HfZrO4 (P-4m2), -1.6% biaxial strain in the (001) plane; GGA-PBE; effective mass of electrons 0.92 m_e
Ge3Si3N8 (C2), -2% uniaxial strain along [001]; GGA-PBEsol; effective mass of electrons 0.39 m_e
Pb4S2SeTe (#6); DFT-LDA (remark: doubtful); effective mass of electrons 1.03 m_e
CuGaO8W2 (#3); GGA-PBEsol; effective mass of electrons 1.55 m_e
KNb2O6Rb (#123), -1.6% uniaxial strain along [001]; r2SCAN meta-GGA; effective mass of electrons 0.41 m_e
GaInN4Sc2 (#119); GGA-PBE; effective mass of electrons 0.27 m_e
Al2B2N3P (Pmm2), at 1 GPa; SCAN; effective mass of electrons 0.45 m_e
Al2BiO6Sc (#123); GGA-PBEsol; effective mass of electrons 0.54 m_e
AlGaInP3 (#156); GGA-PBEsol; effective mass of electrons 0.13 m_e
InN6Sc5 (#12), +3% biaxial strain in the (001) plane; DFT-LDA (remark: doubtful: the k-points may have missed a band edge, or a crossing of bands); effective mass of electrons 0.43 m_e
GaTe, sheet, +1.5% biaxial strain in its plane; r2SCAN meta-GGA; effective mass of electrons 0.28 m_e
Ba2F12GePb (#12); SCAN; effective mass of electrons 1.35 m_e
Ga5AlP6 (P3m1), +1% uniaxial strain along [1-100], other dimensions held; GGA-PBEsol; effective mass of electrons 0.17 m_e
Li2NbO6Ta (#148); DFT-LDA; effective mass of electrons 0.59 m_e
hexagonal K3Sb; DFT-LDA; effective mass of electrons 0.12 m_e
InAlN2 (P3m1), +1.5% biaxial strain in the (0001) plane, other dimensions held; AM05; effective mass of electrons 0.13 m_e
W3MoSe8 (Pmm2), +3% biaxial strain in the (010) plane; optB88-vdW; effective mass of electrons 0.62 m_e
CaO3Ti (#99); GGA-PBEsol; effective mass of electrons 0.64 m_e
AsLiO3 (#167); RPBE; effective mass of electrons 0.44 m_e
Se2Sn, sheet, +6% biaxial strain in its plane; optB88-vdW; effective mass of electrons 0.39 m_e
NaBiZr2O6 (P4/mmm), on the lattice of NaBiTi2O6; WC; effective mass of electrons 0.40 m_e
CdMg2O6Zn3 (#8), -2.25% uniaxial strain along [001], other dimensions held; r2SCAN meta-GGA; effective mass of electrons 0.25 m_e
O13Pb4Sn2Ta2 (#44); GGA-PBEsol; effective mass of electrons 0.33 m_e
H2CdGeO4 (Pm), -0.5% biaxial strain in the (001) plane; GGA-PBEsol; effective mass of electrons 0.26 m_e
SSeTeZn3 (#44); r2SCAN meta-GGA; effective mass of electrons 0.14 m_e
Cd4Be2S3Se3 (P3m1); rSCAN; effective mass of electrons 0.19 m_e
InSe, sheet; TPSS; effective mass of electrons 0.19 m_e
Al2Mg3O6 (#160), +1.6% biaxial strain in the (0001) plane; r2SCAN+D4; effective mass of electrons 0.35 m_e
InO7ScSi2 (#5); GGA-PBEsol; effective mass of electrons 0.52 m_e
MgO3Zn2 (#36), -3% biaxial strain in the (001) plane; GGA-PBEsol (remark: doubtful: the differences between the cells may be largely numerical noise or rounding); effective mass of electrons 0.24 m_e
In2Ga2SSe3, sheet, -0.75% biaxial strain in its plane; GLLB-SC; effective mass of electrons 0.27 m_e
8H-CSi, -0.75% biaxial strain in the (0001) plane; PBE+D3(BJ); effective mass of electrons 0.37 m_e [measured: unstrained CSi (α, wurtzite, P63mc): electron mass 0.6 m_e]